First-principles data

With HISS, we obtain for AgBaSF(100) surface (P4/nmm, #129) (film 8.4 angstroms in thickness) an ionization potential of 4.76 eV.
With r²SCAN+rVV10, we obtain for PtGeTe(010) surface (Pca21, #29) (film 12.6 angstroms in thickness) an ionization potential of 5.15 eV.
With r²SCAN, we obtain for MnGe4Se5(110) surface (I4, #79) (film 12.3 angstroms in thickness) an ionization potential of 4.50 eV.
With r²SCAN+rVV10, we obtain for a 2D sheet of GeI2 (R-3m, #166) (3 layers thick) an ionization potential of 5.94 eV.
Calculations on ZnTe(100) surface (P42/mnm, #136) (film 11.1 angstroms in thickness) with r²SCAN+SOC yield an ionization potential of 5.36 eV. As measured, ZnTe (cubic) has an ionisation energy of 5.76 eV (298 K, photoelectric threshold).
Calculations on MnBiO3(100) surface (Pnma, #62) (film 11.2 angstroms in thickness) with r²SCAN+rVV10 yield an ionization potential of 5.10 eV.
With LDA, we obtain for Cu2AgPSe4(100) surface (I-42m, #121) (film 8.6 angstroms in thickness) an ionization potential of 5.24 eV.
With r²SCAN, we obtain for GaO(010) surface (Immm, #71) (film 6.0 angstroms in thickness) an ionization potential of 5.52 eV.